monoclinic K4TlInCl6 in C2/m by r2SCAN+SOC (remark: doubtful) -> hole mass (harmonic mean over directions) 1.153 m_e
rhombohedral Y2BiSbO6 in R3 by DFT (r2SCAN) -> hole mass (harmonic mean over directions) 3.135 m_e, energy of mixing from YBiO3 and YSbO3 in the R3c structure 16.16 meV/atom
HgZnS2 in Pmc21 by DFT (PBEsol) -> hole mass (harmonic mean over directions) 0.213 m_e, shear modulus (Hill average) 23.32 GPa, Young's modulus (Hill average) 62.81 GPa, Poisson's ratio (Hill average) 0.346, longitudinal speed of sound in a polycrystal 3.996 km/s
orthorhombic TlKS in Pnma by DFT (PBEsol) -> hole mass (harmonic mean over directions) 2.085 m_e, median energy of the optical transitions 4.104 eV
InAl2Ga3Se5S in Cm by r2SCAN-L -> hole mass (harmonic mean over directions) 0.404 m_e
tetragonal CsNaPo in P4/nmm by DFT (r2SCAN) -> hole mass (harmonic mean over directions) 0.846 m_e
monoclinic As2S2Se in P21/c by HSE06+D3 (remark: doubtful) -> hole mass (harmonic mean over directions) 0.851 m_e
Ta2NbVO10 in P-4m2 by TM (remark: doubtful) -> hole mass (harmonic mean over directions) 1.732 m_e